First-principles data

[a mean-field microkinetic model on optB88-vdW//rev-vdW-DF2 (worse than guessing on published processes)] thermal ALD of Rh on Rh(211) using CpRh(COD) and NH₃, doses: 10 Pa for 2 s then 100 Pa for 10 s, with 5 s purges, cod: 1,5-cyclooctadiene (remark: this model missed its lab check; every site acts as a step edge in the model; the precursor already loosens a ligand as it lands; the model has no sink for the precursor's carbon, so any that stays limits growth; no growth of Rh, with solid C favoured; that may be false, as this functional puts deposition too far uphill): net areal density of Rh atoms added per cycle at 100 °C = 0.00 atoms/nm², net areal density of Rh atoms added per cycle at 200 °C = 0.00 atoms/nm²
[r²SCAN-D4/SMD//B3LYP-D4] the aqueous cleavage of the As-O bond of As(OH)2-OAs(OH)2 (a cluster model of the native oxide of a III-V compound of As) by HF, 3 further explicit waters, etchant at 1 mol/L, direct path with no adduct (remark: this method missed its lab check; the change with temperature is unreliable): log10 of the Eyring rate constant per bond (s⁻¹) at 80 °C and 1 M etchant = 2.6
[rev-vdW-DF2] Ru(CH₂CHCH)_ads → Ru_ads + CH₂CHCH_ads on ruthenium (0001): length of the breaking Ru-C bond in the transition state = 2.64 Å, ν_imag of the transition state (magnitude, slab frozen) = 142 1/cm, q_Bader(ads) at the TS = -0.54 e, zero-point energy correction to the forward activation energy = 0.00 eV
[B2GP-PLYP-D3(BJ)//ωB97X-D3(BJ)] gas-phase dissociative electron attachment e⁻ + MoO2Me → MoO2⁻ + CH3 (remark: not checked against measurements): thermochemical threshold Eth(0 K) = 1.15 eV
[HISS] interstitial H in amorphous In-Ga-Zn oxide (In:Ga:Zn = 1:2:1) (remark: a learned potential made the glass; not checked against measurements; some of its traps are shallow in r2SCAN, and may ionise in a larger cell): standard deviation across sites of the energy of a hydroxyl next to two trapped electrons relative to the hydride in charge state -1 = 0.42 eV
[PBEsol ΔSCF on r²SCAN geometries] beta-silicon nitride, C_{N}-B_{Si} associate, charge 0, on the N site with 3 Si at 1.73 Å, atom: B with 3 N at 1.58 to 1.63 Å and 1 C at 1.75 Å, part of the defect (remark: such values missed their lab check, which had only other elements): B 1s core-level binding energy shift relative to substitutional B on the Si site in charge state -1 = -0.02 eV
[LAK on r²SCAN geometries] amorphous In-Ga-Zn-O (In:Ga:Zn = 1:4:1), O atom (neighbours Ga at 1.86 Å (which has 4 O), Zn at 2.05 Å (4 O), Zn at 2.10 Å (5 O), Ga at 2.14 Å (5 O); 5.52 Å from the defect) at an O vacancy holding one H (charge 0; as H on metal; the missing O was bonded to 2 Ga; nearest metals Ga at 1.8 Å, Ga at 2.5 Å, Zn at 2.7 Å, Ga at 2.8 Å and Zn at 3.0 Å) (remark: not checked against measurements; a learned potential made the glass; this form is never the stable one in HSE06): isotropic component of the ¹⁷O hyperfine tensor = -62.7 MHz, ¹⁷O HFC tensor principal value of least magnitude = -49.4 MHz, principal ¹⁷O HFCC (middle in magnitude) = -49.5 MHz, principal ¹⁷O hyperfine coupling constant of largest magnitude = -89.3 MHz
[HSE06-D3(BJ)//r²SCAN+rVV10] Ge(100)-(2×1), with one H on each dimer atom, etch step (*Ge)2(*GeH)GeF + H2O(g) → (*Ge)(*GeH)GeF(OH) + *GeH (H2O breaking the Ge-Ge back bond), 1.28 nm² cell (remark: its k-points omit Γ, so the gap may be too wide): theoretical thin-slab energy gap before the reaction step, taking surface states into account = 1.75 eV, energy of the highest occupied state of the initial slab, referenced to vacuum = -5.41 eV, slab conduction band minimum (CBM) including surface states, relative to vacuum, before reaction = -3.66 eV, theoretical HOMO–LUMO gap of the thin slab at the transition state, including surface states = 1.64 eV, theoretical bandgap of the thin slab with surface states in the adsorbed-product configuration = 1.78 eV
[r²SCAN+rVV10] freestanding HfO₂ thin film with (111) surfaces and 5 cation layers derived from the cubic P4̄3m structure, with 4 H2O taken up on each face per 44 Å² cell (remark: not checked against measurements; the film left that phase as it relaxed, and what it became depends on the search; some molecules are loosely bound and turn easily; sensitive to the arrangement of H): effective coordination number CN_eff for cation plane 1, starting from the termination with the higher vacuum level = 6.2, effective coordination number CN_eff for cation plane 2, starting from the termination with the higher vacuum level = 6.1, effective coordination number CN_eff for cation plane 3, starting from the termination with the higher vacuum level = 6.1, effective coordination number CN_eff for cation plane 4, starting from the termination with the higher vacuum level = 6.1, effective coordination number CN_eff for cation plane 5, starting from the termination with the higher vacuum level = 6.1
[PBE0-D3(BJ)//ωB97X-D3(BJ)] gaseous Cr(acac)3, name: tris(acetylacetonato)chromium (remark: not checked against measurements; a ground state's spin is unsure): adiabatic ionisation potential (AIP) = 7.40 eV, AEA = 0.29 eV, vertical photodetachment energy of the anion = 1.91 eV
[ωB97X-D3(BJ)] gaseous CHBrI2⁻, doublet, anion of: bromodiiodomethane: C partial atomic charge (Hirshfeld) = -0.19 e, H partial atomic charge (Hirshfeld) = 0.03 e, Br partial atomic charge (Hirshfeld) = -0.13 e, min. signed Hirshfeld charge on one I atom = -0.58 e, most positive Hirshfeld charge on a single I atom = -0.14 e, Hirshfeld atomic spin population of carbon = 0.44
[ωB97M-V//ωB97X-D3(BJ)] NH₂⁺ formation by elimination of neutral TaF₂ from gas-phase TaF₂(NH₂)⁺ (remark: not checked against measurements; a ground state's spin is unsure): E_diss at 0 K = 8.55 eV